First-principles data

Formula  Symmetry  System  Theory  Result  experiment
NbS3-HP  P2_1/m  -  r2SCAN+rVV10  volumetric mass density 4.16 g/cm³; E_compound − E_competing phases -37 meV/atom; atomisation energy per atom 4.97 eV per atom; N(E_F) 0.11 per eV per atom  NbS3 (distorted ZrSe3 type, P-1): density = 4.143 g/cm³
ZnCoFe4O8  R3m  -  hybrid DFT (HSE06)  theoretical smallest direct gap 2.14 eV  -
Zr-Fe-Al compound Zr2Fe3Al  P6_3/mmc  -  DFT (r2SCAN)  elongation of the equilibrium morphology 1.01; flatness of the Wulff construction 1; proportion of the equilibrium particle surface occupied by the dominant facet type 30 %; average surface energy γ_avg of the Wulff particle 2.25 J/m^2; nanoparticle formation energy (size 5 nm) -0.046 eV per atom; degree of sphericity of the equilibrium crystal habit 0.98  -
yttrium hafnium nitride (YHf3N4)  R-3m  -  DFT-PBEsol  atomic volume 12 Å3/atom  -
CrP2O7  P21  -  r2SCAN+rVV10  shear modulus μ 47 GPa; modulus of elasticity 115 GPa  -
Fe3Ga2  R-3m  (0001) surface  RPBE  ΔE_O (RPBE) -0.11 eV; ΔE_C (RPBE) 2.22 eV; RPBE adsorption energy difference E_ads(C) − E_ads(O) 2.323 eV  -
(110) CdGeP2 chalcopyrite surface  -  -  RPBE  ΔE_C (RPBE) 3.18 eV  -
Zr-In-Al compound Zr3In2Al  P4/mmm  -  DFT (r2SCAN)  heat of formation -0.5 eV per atom  -
(001) YSI surface  Pmmn  -  r2SCAN+rVV10  E_surf 0.1 J/m^2  -
indium vanadium oxide (InVO4)  Cmcm  -  G0W0 with the Bethe-Salpeter equation (from r2SCAN)  theoretical optical band gap (G0W0-BSE) 4.09 eV; lowest direct exciton energy (G0W0+BSE) 4.09 eV; theoretical exciton binding energy E_b accounted for in the optical band gap 1.28 eV  -
ordered CaCd0.5Zn0.5S2  I-42m  -  DFT (r2SCAN)  atomic volume 26 Å3/atom  -
platinum indium telluride (Pt2InTe3)  P-3m1  -  r2SCAN+rVV10  heat of formation -0.5 eV per atom  -